Calculated properties

PBEsol+DMFT run on Nb2WMoCo8 (P3m1) finished: largest lasting moment of a d shell in the paramagnet = 0.321 μB, largest instantaneous moment of a d shell = 1.781 μB, mass enhancement of the quasiparticles = 1.413
PBEsol+DMFT run on TaFe2B4 (Immm) finished: largest lasting moment of a d shell in the paramagnet = 0.703 μB, largest instantaneous moment of a d shell = 1.823 μB, mass enhancement of the quasiparticles = 2.009
PBEsol+DMFT run on CoFe2Cr (#119) finished: largest lasting moment of a d shell in the paramagnet = 0.681 μB, largest instantaneous moment of a d shell = 2.018 μB, mass enhancement of the quasiparticles = 1.727
PBEsol+DMFT run on GaCoRhHf (#216) finished: largest lasting moment of a d shell in the paramagnet = 0.576 μB, largest instantaneous moment of a d shell = 1.483 μB, mass enhancement of the quasiparticles = 1.772
PBEsol+DMFT run on HfCr3CN3 (#123) finished: largest lasting moment of a d shell in the paramagnet = 2.851 μB, largest instantaneous moment of a d shell = 3.061 μB
PBEsol+DMFT run on Ni4PtMn (#65) finished: largest lasting moment of a d shell in the paramagnet = 3.691 μB, largest instantaneous moment of a d shell = 3.830 μB
PBEsol+DMFT run on TaTiO4 (#14) finished: largest lasting moment of a d shell in the paramagnet = 0.885 μB, largest instantaneous moment of a d shell = 1.335 μB
PBEsol+DMFT run on Ni3Co4Ag (#156) finished: largest lasting moment of a d shell in the paramagnet = 0.950 μB, largest instantaneous moment of a d shell = 1.676 μB, mass enhancement of the quasiparticles = 2.352
PBEsol+DMFT run on Co5Cr (#65) finished: largest lasting moment of a d shell in the paramagnet = 0.404 μB, largest instantaneous moment of a d shell = 2.079 μB, mass enhancement of the quasiparticles = 1.681
PBEsol+DMFT run on MnSi (Pm-3m) finished: largest lasting moment of a d shell in the paramagnet = 0.392 μB, largest instantaneous moment of a d shell = 1.852 μB, mass enhancement of the quasiparticles = 1.432
PBEsol+DMFT run on Cu3MoTi4 (#123), [100] axis strained uniaxially by -2.4% finished: largest lasting moment of a d shell in the paramagnet = 0.599 μB, largest instantaneous moment of a d shell = 1.750 μB, mass enhancement of the quasiparticles = 1.438
PBEsol+DMFT run on Au3CuRb4O8 (#8) finished: largest lasting moment of a d shell in the paramagnet = 0.058 μB, largest instantaneous moment of a d shell = 0.827 μB
PBEsol+DMFT run on Mn2Fe3Sn3 (Pmmm) finished: largest lasting moment of a d shell in the paramagnet = 3.351 μB, largest instantaneous moment of a d shell = 3.534 μB
PBEsol+DMFT run on Mo2IrNiSi2 (F-43m) finished: largest lasting moment of a d shell in the paramagnet = 0.393 μB, largest instantaneous moment of a d shell = 1.821 μB, mass enhancement of the quasiparticles = 1.220
PBEsol+DMFT run on RuSe4 (#12) finished: largest lasting moment of a d shell in the paramagnet = 0.012 μB, largest instantaneous moment of a d shell = 1.365 μB, mass enhancement of the quasiparticles = 1.062
PBEsol+DMFT run on MnScC2 (#129) finished: largest lasting moment of a d shell in the paramagnet = 0.894 μB, largest instantaneous moment of a d shell = 2.094 μB, mass enhancement of the quasiparticles = 2.041